Calculated properties

[SevenNet-l3i5 (machine-learned potential)] orthorhombic ZrSe2 (zirconium selenide) (space group Pca21), (100) facet, t_film = 10.0 Å: surface energy = 0.66 J m-2